Compound  Symmetry  System  Method  Result
rhombohedral BaAgZn2  R-3m, #166  -  r2SCAN+SOC  near-Fermi-level density of states (DOS, window half-width ≈ 0.4 eV) 0.639 states/eV per atom
cubic Nb3Co  Pm-3n, #223  Ir-for-Co substitution (IrCo), 1 in 8  r²SCAN  substitution energy -1.85 eV